- monoclinic ordered Sr$_{0.5}$Ca$_{0.5}$PbTe$_{0.5}$SeS$_{0.5}$ in Pm, #6: HSE06 hybrid DFT mean distance from S to its 6 nearest neighbours 3.002 Å, mean distance from Se to its 6 nearest neighbours 3.105 Å